Computed values

crystal  symmetry  theory  result
tetragonal Co$_{6}$BaAs$_{4}$  I4/mmm  DFT-r2SCAN  elastic constant (C11) 223 GPa; elastic constant (C12) 87.4 GPa; elastic constant (C13) 80.8 GPa; elastic constant (C33) 161 GPa; elastic constant (C44) 65.3 GPa; elastic constant (C66) 84.2 GPa
trigonal TiAmSbO$_{6}$  P312  DFT-r2SCAN  site moments (Am) 5.48 μB